crystal	symmetry	system	functional	remark	result
cubic Co<sub>3</sub>RuSi<sub>8</sub> (cobalt ruthenium silicide)	Pm-3m	-	AM05	doubtful: it includes the strain energy of another functional's geometry	mixing energy relative to CoSi<sub>2</sub> and RuSi<sub>2</sub> in the Fm-3m structure 6.992 meV per atom
2H-CuAlO2	P63/mmc	neutral Cu vacancy, 32-atom cell	GGA-PBE	-	calculated energy gap between occupied and unoccupied states 0.000 eV
Ni6TlAlN2	P4/mmm	-	r²SCAN	-	heat of formation -0.11 eV per atom
hexagonal TaMoS<sub>4</sub> (tantalum molybdenum sulfide)	P-6m2	neutral molybdenum vacancy, supercell of 24 atoms	DFT-LDA	-	density of states N(E) averaged over approximately E<sub>F</sub> ± 0.4 eV 0.689 states/eV per atom
monoclinic TiHfGeSi<sub>3</sub>	C2	(100) slab, 4.3-Å-thick slab	DFT-LDA	-	density of states N(E) averaged over approximately E<sub>F</sub> ± 0.2 eV 0.576 states/eV per atom
W2Cr2PN3	P3m1	-	PET-OMat-S (machine-learned potential)	-	heat of formation -0.33 eV per atom
trigonal In<sub>3</sub>PAsSb	P3m1	(11-20) slab, 8.7-Å-thick slab	PBE+D3(BJ)	-	E<sub>vac</sub> − E<sub>VBM</sub> 4.79 eV
monoclinic BaSbCl	Cc	(010) slab, 5.3-Å-thick slab	SCAN	doubtful: the cells may differ in a second way, such as a distortion that only some of them made, so their differences needn't come from the stated change	work function φ 3.56 eV